DFT results

Compound	Space group	System	Method	Remark	Result
Ru2Co3Ni2	Cm	(010) surface, 8.9 Å film	HSE06	doubtful	electron work function 4.40 eV
(100)-oriented Be4CdTe5 surface	I-4m2, No. 119	d_slab = 8.1 Å	HISS+SOC	doubtful: it includes the strain energy of another functional's geometry	specific surface energy 0.37 J m⁻²
Au2HgY2Zn2	C2/m, No. 12	-	r2SCAN+SOC	-	computed band gap 0.00 eV
(110)-oriented In2PSb surface	Amm2, No. 38	d_slab = 3.6 Å	PBEsol	-	specific surface energy 0.37 J m⁻²